DFT results

We ran r2SCAN meta-GGA on hcp elemental sodium and found that its basal-plane ρe-ph at 300 K is 2.829 micro-ohm cm, its phonon contribution to the c-axis resistivity at 300 K is 3.142 micro-ohm cm, its total EPC strength λ is 0.167 and its average distance an electron travels between collisions at 300 K is 48.85 nm. Measurements on Na (Im-3m) find a resistivity of 4.3 μΩ cm (273 K), a resistivity of 4.2 μΩ cm (273 K, printed as conductivity) and an electron–phonon coupling constant of 0.16 (empirical, from tunnelling, Tc and specific heat).